Simulation summary

| crystal | space group | theory | result |
|---|---|---|---|
| Cu1 Rh1 Ta1 | Imm2 | DFT (r2SCAN) | second-order elastic constant C44 124 GPa; second-order elastic constant C55 60.6 GPa; second-order elastic constant C66 135 GPa |
| HgCdBr2 | R-3m | r2SCAN+rVV10 | ab-plane hole mass 0.80 m0; hole effective mass along the c axis 3.4 m0 |
| BaCu2In5 | Immm | DFT (r2SCAN) | second-order elastic constant C44 28.5 GPa; second-order elastic constant C55 25.4 GPa; second-order elastic constant C66 39.4 GPa |
| Ba2 Bi2 O5 | P4/mmm | DFT (r2SCAN) | imaginary part of the dielectric constant due to interband transitions at 3 eV 3.9; imaginary part of the dielectric constant due to interband transitions at 5 eV 4.1 |
| C14H19NO | Pc | r2SCAN+rVV10 | m_h* (∥ a) 2.1 m0; out-of-plane hole effective mass (⊥ ab) 38 m0; m*_h,b 43 m0 |
| La1 Pt3 Si1 | I4mm | DFT (r2SCAN) | lightness in the CIE L*a*b* color space 77; a* value -4; CIELAB b* (+ yellow, − blue) 5; colour coordinate C* (CIELAB) 6 |
| calcium dichromate | P2_1 | DFT (r2SCAN) | electron effective mass 19.00 m0 |
| As1 Ba2 Sb2 Sn2 | C2/m | r2SCAN+rVV10 | occupation n_5p per Ba atom 6.0; occupied Ba 5p band center relative to the Fermi level -13.47 eV; occupation n_5s per Sn atom 1.6; occupied Sn 5s band center relative to the Fermi level -6.90 eV; occupation n_5p per Sn atom 2.4; occupation n_5s per Sb atom 1.7 |